Task: estimate the r2SCAN result for Pd3Au2Bi (P-3m1).
Answer: ε$_{2}$^inter(0.5 eV) 63, ε$_{2}$^inter(0.75 eV) 43, ε$_{2}$^inter(1 eV) 29, ε$_{2}$^inter(1.25 eV) 21, ε$_{2}$^inter(1.5 eV) 18 and ε$_{2}$^inter(2 eV) 18